First-principles data

r2SCAN ΔSCF predicts that a Ru atom (bonded to 1 F at 2.42 Å and 9 Ru at 2.57 to 2.77 Å; bonded to the added F; in the electrode's outer plane) at F on O's site (2.4 Å into the amorphous SiO2 from the electrode's outer plane) in a stack of metal-insulator-metal stack (amorphous SiO2, Ru(0001) electrodes, O excess of 1.1 atoms/nm²) (remark: atoms' shifts narrowly missed their lab check; one small model of the interface) has a Ru 3d BE shift vs. the same atom without the defect of -0.34 eV.